SnSi3Ge3C in Cm by PBE (remark: doubtful: it includes the strain energy of another functional's geometry) => mixing enthalpy with respect to Cm SnSi3Ge4 and Cm SnSi3C4 141.4 meV per atom